Simulation summary

| Compound | Space group | Case | Method | Remark | Result |
|---|---|---|---|---|---|
| CrBiMoSb3 | Pm | uniaxial [100] strain of +2.4% | GGA-PBE | - | density of states N(E) averaged over approximately EF ± 0.2 eV 0.784 states/eV per atom; spin polarisation in the vicinity of the Fermi level -17.13 %; highest spin moment of any atom 2.957 Bohr magnetons |
| Cu3Mn | Pmmm | under biaxial strain of -3% in the (001) plane | GGA-PBEsol | doubtful | E_strain 18.81 meV per atom |